wurtzite GaN [P63mc], Mn on Ga's site next to interstitial Be, in its lowest form at each charge; DD-r2SCAN (remark: not checked against measurements); relaxation volume of the defect with charge +1, electron chemical potential at the VBM: 8.9 Å^3; relaxation volume for q = +1, EF at the CBM: 15.0 Å^3; dΔE_f/dε for (001) in-plane biaxial strain (positive in tension), q = +1, εF = 0 at the VBM: -131 meV/%; rate of change of the formation energy with uniaxial-stress tensile strain along [100], q = +1, Fermi energy at the valence band edge, lowest value over orientations: -53 meV/%; maximum strain derivative of the defect formation energy over orientations, uniaxial tension along [100], charge state +1, Fermi level at the VBM: -26 meV/%
4H-CSi, substitutional gallium impurity at the silicon site adjacent to a substitutional gallium impurity at the silicon site (Ga(Si)–Ga(Si)), lowest-energy structure taken separately for each charge; r²SCAN (remark: not checked against measurements); relaxation volume of the defect with charge -1, electron chemical potential at the VBM: 8.5 Å^3; relaxation volume for q = -1, EF at the CBM: 8.1 Å^3; dΔE_f/dε for (001) in-plane biaxial strain (positive in tension), q = -1, εF = 0 at the VBM: -146 meV/%; rate of change of the formation energy with uniaxial-stress tensile strain along [100], q = -1, Fermi energy at the valence band edge, lowest value over orientations: -90 meV/%; maximum strain derivative of the defect formation energy over orientations, uniaxial tension along [100], charge state -1, Fermi level at the VBM: 5 meV/%
AlN, substitutional lithium impurity at the aluminum site adjacent to a substitutional zinc impurity at the aluminum site (Li(Al)–Zn(Al)), lowest-energy structure taken separately for each charge; HSE06 (remark: the spin is unsure; not checked against measurements); relaxation volume of the defect with charge 0: 8.2 Å^3; dE_f/dε for biaxial strain in the (001) plane, tension positive, q = 0: -204 meV/%; dE_f/dε for uniaxial stress ∥ [100] (ε > 0 in tension, q = 0, min. over orientations): -73 meV/%; rate of change of the formation energy with uniaxial-stress tensile strain along [100], q = 0, highest value over orientations: -71 meV/%
monoclinic HfO2 [P21/c], interstitial Ni, in its lowest form at each charge; DD-r2SCAN (remark: not checked against measurements); relaxation volume of the defect with charge +2, electron chemical potential at the VBM: 5.5 Å^3; relaxation volume for q = +2, EF at the CBM: 8.0 Å^3; dΔE_f/dε for (001) in-plane biaxial strain (positive in tension), q = +2, εF = 0 at the VBM: -128 meV/%; ∂E_form/∂ε for [100] uniaxial loading with free lateral relaxation, tensile strain positive, charge +2, Fermi energy at the VBM: -40 meV/%
diamond cubic Si [Fd-3m], Pt on Si's site next to S on Si's site, in its lowest form at each charge; HSE06; relaxation volume of the defect with charge +2, electron chemical potential at the VBM: -3.7 Å^3; relaxation volume for q = +2, EF at the CBM: -9.4 Å^3; dΔE_f/dε for (001) in-plane biaxial strain (positive in tension), q = +2, εF = 0 at the VBM: 28 meV/%; rate of change of the formation energy with uniaxial-stress tensile strain along [110], q = +2, Fermi energy at the valence band edge, lowest value over orientations: -52 meV/%; maximum strain derivative of the defect formation energy over orientations, uniaxial tension along [110], charge state +2, Fermi level at the VBM: 78 meV/%
α-Al₂O₃, substitutional calcium impurity at the aluminum site adjacent to a substitutional hafnium impurity at the aluminum site (Ca(Al)–Hf(Al)), lowest-energy structure taken separately for each charge; r²SCAN (remark: not checked against measurements); relaxation volume of the defect with charge -1, electron chemical potential at the VBM: 24.3 Å^3; relaxation volume for q = -1, EF at the CBM: 16.3 Å^3
α-quartz SiO2 [P3221], C on Si's site next to interstitial Na, in its lowest form at each charge; DD-r2SCAN (remark: not checked against measurements); relaxation volume of the defect with charge 0: 8.3 Å^3
AsGa, substitutional tin impurity at the gallium site adjacent to the gallium vacancy (Sn(Ga)–V(Ga)), lowest-energy structure taken separately for each charge; r²SCAN; relaxation volume of the defect with charge -1, electron chemical potential at the VBM: -4.7 Å^3; relaxation volume for q = -1, EF at the CBM: -22.4 Å^3; lower bound over defect orientations of the formation energy change per unit tensile biaxial strain in the (001) plane, charge -1, Fermi level at VBM: 8 meV/%; maximum dE_f/dε over defect orientations for biaxial tensile strain in the (001) plane, q = -1, EF at the VBM: 39 meV/%; rate of change of the formation energy with uniaxial-stress tensile strain along [110], q = -1, Fermi energy at the valence band edge, lowest value over orientations: -15 meV/%; maximum strain derivative of the defect formation energy over orientations, uniaxial tension along [110], charge state -1, Fermi level at the VBM: 42 meV/%